MACE-MPA-0 (machine-learned potential) predicts that monoclinic ZrSn2GeSi2N8 (space group #6) has a V/N of 13.8 Å³ per atom.
LDA gives a two-dimensional structure of rhombohedral antimony selenide (space group #166) (1 layer) a cleavage energy of 0.31 J m-2.
PBE+D4 predicts that the P_S defect (site 1 of 2) in trigonal ordered AlTe0.25Se0.25S0.5 (space group #156) (1 in 8) (remark: doubtful: it includes the strain energy of another functional's geometry) has an energy of substitution of 1.95 eV.
EAM (force field) predicts that monoclinic Ni5Ag2 (space group #12) has a bulk modulus K of 121 GPa.